First-principles data

HSE06 gives Cd3PCl3 (space group Pm, no. 6) (at the lattice parameters of Cd3AsCl3) a calculated smallest direct gap of 2.076 eV, a shear modulus (Hill average) of 8.55 GPa, a Young's modulus (Hill average) of 22.19 GPa, a Poisson's ratio (Hill average) of 0.298, a longitudinal speed of sound in a polycrystal of 2.950 km/s and a transverse speed of sound in a polycrystal of 1.583 km/s.
HSE06+D3 gives C16H4F6P2Se2 (space group P-1, no. 2) (at p = 1.5 GPa) a calculated smallest direct gap of 2.092 eV.
r2SCAN predicts that lutetium oxyfluoride (space group R-3m, no. 166) (at the lattice parameters of DyOF) has a calculated smallest direct gap of 5.425 eV.
Measurements on unstrained BaS (NaCl structure, Fm-3m) find a smallest direct gap of 3.94 eV (2 K, at X). HSE06 gives rocksalt barium sulphide ((111) in-plane biaxial strain of +1.6%) a calculated smallest direct gap of 3.276 eV.